1. Sn5SiGe6 (P3m1): PET-OMAD-S (machine-learned potential) lowest optical phonon at the zone centre (negative if imaginary) 26.01 cm⁻¹
2. AuInGeSe2S2 (C2), +1.6% uniaxial strain along [100]: r2SCAN (remark: doubtful) hole mass (harmonic mean over directions) 1.268 m_e
3. Hf2MnCo3 (P6_3/mmc): r2SCAN (remark: not the ground state) density of states within about 0.4 eV of the Fermi level 0.888 states/eV per atom, spin polarisation near the Fermi level -26.61 %, largest spin moment on one atom 2.881 μB
4. CuIn4ScO8 (F-43m), lattice parameters set to CuIn4AlO8 values: PBEsol (remark: doubtful: the average over energy may be far from the value at the Fermi level itself, and can even change the other way) density of states within about 0.4 eV of the Fermi level 0.467 states/eV per atom
5. scheelite-type lutetium orthovanadate (I4_1/a), +3% [110] uniaxial strain: MS1 theoretical band gap 2.81 eV [measured: unstrained LuVO4 (I41/amd): band gap 3.8 eV (single crystal)]
6. Pb2CaNAs (P4/mmm): r2SCAN volume 23.5 Å³/atom
7. La3Cd2Sn2 (Immm): r2SCAN theoretical band gap 0.00 eV
8. RhCo3 (P-6m2): HSE06 theoretical band gap 0.00 eV
9. Cs2TlCrF6 (Fm-3m): HSEsol volume 18.8 Å³/atom
10. Pd5SnPb (P4/mmm), lattice parameters set to Pd5SnGe values: r2SCAN mean distance to the nearest neighbour 2.648 Å, mean distance from the Pb site to its 8 nearest neighbours 2.626 Å
11. PbCd3SSe3 (P3m1): LDA (remark: doubtful: it includes the strain energy of another functional's geometry) formation energy -0.45 eV/atom
12. MnFe2Si3 (Cmmm), on the lattice of MnFe2Ge3: r2SCAN bulk modulus 80 GPa
13. Ti3Ag2 (I4/mmm): PBEsol+SOC density of states within about 0.2 eV of the Fermi level 1.093 states/eV per atom
14. PtCo2 (Fd-3m): PBEsol+DMFT largest lasting moment of a d shell in the paramagnet 1.102 μB, largest instantaneous moment of a d shell 1.700 μB, mass enhancement of the quasiparticles 2.651
15. GdBi2O4Cl (P4/mmm): PBEsol+SOC largest spin moment on one atom 6.733 μB, largest orbital moment on one atom, in size 0.016 μB
16. ScB4N5 (Imm2): PBEsol lowest optical phonon at the zone centre (negative if imaginary) -102.8 cm⁻¹, onset of strong absorption (10 per μm) 3.526 eV, reflectance at 589 nm 20.24 %, refractive index at 589 nm 2.626, extinction coefficient at 589 nm 0.150, refractive index at 193 nm 2.726